First-principles data

Formula; Symmetry; Theory; Result; lab value
rhombohedral AlBP2; #160; PET-OMat-S+D3(BJ) (machine-learned potential); "frequency of the lowest Γ-point optical mode (negative values denote imaginary frequencies) 139.9 cm^-1; average κL at 300 K 68.24 W m⁻¹ K⁻¹; in-plane (⊥ c) lattice thermal conductivity at 300 K 66.05 W m⁻¹ K⁻¹; κph ∥ c at 300 K 72.64 W m⁻¹ K⁻¹; average lattice thermal conductivity of the isotopically pure crystal at 300 K 69.05 W m⁻¹ K⁻¹"; -
zincblende aluminum antimonide; -; PET-OMAD-S (machine-learned potential); "average κL at 300 K 42.66 W m⁻¹ K⁻¹; average lattice thermal conductivity of the isotopically pure crystal at 300 K 43.59 W m⁻¹ K⁻¹"; thermal conductivity = 57 W/(m K) (zincblende, 298 K)